formula, case, method, remark, log10(k/s⁻¹) from the adsorbed state at 250 °C
OH-terminated amorphous HfO2 (6.7 OH nm⁻²), "reaction [C5H9O2]* + HfCp(NMe2)3 → NMe2* + [C5H9O2]Hf(C5H5)(NMe2)2* (HfCp(NMe2)3 = (cyclopentadienyl)tris(dimethylamido)hafnium) at a full inhibitor layer of pivalic acid (bound by tBuCOOH + OH* → C5H9O2* + H2O; 3.3 per nm²), surface cell area 1.19 nm², p = 10 Pa", transition-state theory on optB88-vdW//r2SCAN+rVV10, "not checked against measurements; from a constrained structure, not a true saddle; one patch of a glass that a learned potential made; with estimated vibrations", -20.1
a-Si3N4 with an areal density of 4.3 per nm² for NH2 and 4.3 per nm² for NH, "reaction WCl5 → WCl5* (in which the surface's Si-N bond parts), surface cell area 1.16 nm², p = 10 Pa", transition-state theory on optB88-vdW//r2SCAN+rVV10, r2SCAN+rVV10 missed its lab check on sticking probabilities; includes a surface proton's move; its edge-sharing tetrahedra may be unusually reactive; one patch of a glass that a learned potential made; the slab has a lower form; with estimated vibrations, 2.4